| compound | symmetry | case | functional | remark | substitution energy [eV] |
|---|---|---|---|---|---|
| Pd5Ti3 | P4/mmm | Ta atom occupying a Ti lattice site (next to 9 Pd and 5 Ti), 1 in every 12 substituted | PBEsol | - | 0.82 |
| 1T-hafnium(IV) sulfide | - | Gd atom occupying a Hf lattice site, 1 in every 9 substituted | rVV10 | - | 0.39 |
| PtSi2V2 | P4/mbm | Cr atom occupying a vanadium lattice site, 1 in every 12 substituted | PBEsol | - | 0.85 |
| A15 IrTi3 | - | Re atom occupying an Ir lattice site, 1 in every 8 substituted | PET-MAD-S 1.6 (machine-learned potential) | - | 1.83 |
| AlAs4In7P4 | Cm | Sb atom occupying a P lattice site (site 2 of 4), 1 in every 12 substituted | MACE-MPA-0 (machine-learned potential) | - | 0.38 |
| full-Heusler AlCo2Mn | - | Mg atom occupying a Mn lattice site, 1 in every 8 substituted | r2SCAN | - | 1.56 |
| barium nickel trioxide (BaNiO3) | P6_3mc | Ga atom occupying a Ni lattice site, 1 in every 6 substituted | HSE06 | doubtful: it includes the strain energy of another functional's geometry | 0.06 |
| La2Te5 | P2_1/m | Cl atom occupying a Te lattice site (site 5 of 5), 1 in every 20 substituted | HSE06+D3(BJ) | - | 0.04 |
| BaIn4Ir | Pmma | Ge atom occupying an In lattice site (next to 2 Ir), 1 in every 16 substituted | PBEsol | - | -0.15 |
| AlNaSi | P4/nmm | Ga atom occupying a Si lattice site, 1 in every 8 substituted | BLYP | doubtful: it includes the strain energy of another functional's geometry | 0.02 |
| AgCuTl2Cl6 | I4/mmm | Ge substituting for Tl, 1 in 8 | HSE06 | doubtful: it includes the strain energy of another functional's geometry | 0.27 |
| Cu9GeZn2 | P4/mmm | Cd atom occupying a Zn lattice site, 1 in every 8 substituted | PET-OMat-S (machine-learned potential) | - | 0.65 |
| GaGe4Pd3Sr2 | C222 | Ca atom occupying a Sr lattice site, 1 in every 6 substituted | r2SCAN | doubtful: it includes the strain energy of another functional's geometry | 0.14 |
| beta-bismuth orthoniobate | - | Si atom occupying a Bi lattice site (6-fold site), 1 in every 4 substituted | r2SCAN | - | -0.86 |
| Al2Ti | I4_1/amd | Nb atom occupying an Al lattice site (next to 8 Al and 4 Ti), 1 in every 16 substituted | PBEsol | - | 0.76 |
| C2SSbZr4 | P-6m2 | Hf atom occupying a Zr lattice site (site 1 of 2), 1 in every 16 substituted | HSE06 | - | 0.16 |